Calculated properties

Compound; Symmetry; System; Method; CBM effective mass [mₑ]
SnGe3S2Se2; Pm; -; GLLB-SC; 0.40
AgLiTa₂O₆; Cmmm, orthorhombic; lattice parameters set to NaLiTa₂O₆ values; r²SCAN; 0.44
HfSnS₄; P3m1, trigonal; (0001)-plane biaxial strain: +2%; PBE+D3(BJ); 0.60
wolframite nickel tungstate; -; -2.4% uniaxial strain parallel to [001]; PBEsol; 0.96